{"compound": "amorphous SiO2 with 4.1 Si-CH3 per nm²", "system": "HfCl4 adsorbed, 1.45 nm² cell, gas at 10 Pa", "method": "transition-state theory on optB88-vdW//r²SCAN+rVV10", "remark": "not checked against measurements; one patch of a glass that a learned potential made; the slab may have a lower form", "log10 θ_mol,eq (fractional, non-reactive) at 250 °C": -4.2}